Calculated properties

[HSE] InGaZnO₄ (IGZO) (P2/m), Rh at the Ga position (Rh_Ga), row-ordered Ga/Zn, charge state +1, S = 1/2, approximate Cs symmetry: total spin population on the Ga atoms = 0.02 electrons, total spin population on the In atoms = 0.00 electrons, total spin population on the O atoms = 0.32 electrons, total spin population on the Rh atoms = 0.65 electrons, total spin population on the Zn atoms = 0.01 electrons
[PBEsol on HSE06 geometries] alpha-gallium(III) nitride, Mn at the Ga position (Mn_Ga), charge state 0, S = 2, approximately C_3v symmetry: total spin population on the Ga atoms = 0.16 electrons, total spin population on the Mn atoms = 3.54 electrons, total spin population on the N atoms = 0.31 electrons